Within r2SCAN+rVV10, cation-codoped polar orthorhombic Hf0.5Zr0.5O2 containing Ca (6.25% of cation sites) and Nb (12.5% of cation sites) (stress-free, one quasi-random Hf13Zr13Nb4Ca2O64 cell) is found to have a mean Born effective charge of Nb of 6.18 e, a mean Born effective charge of Hf of 5.30 e, a mean Born effective charge of Zr of 5.35 e, a mean Born effective charge of Ca of 2.59 e and a mean Born effective charge of O of -2.63 e. Nb,N-codoped polar orthorhombic ZrO2 (Pca2₁) with Nb on 6.25% of cation sites and N on 3.12% of anion sites (stress-free, one quasi-random Zr30Nb2O62N2 cell) was studied in r2SCAN+rVV10, where its mean Born effective charge of Nb equals 6.13 e, its mean Born effective charge of Zr equals 5.40 e, its mean Born effective charge of O equals -2.71 e and its mean Born effective charge of N equals -3.28 e.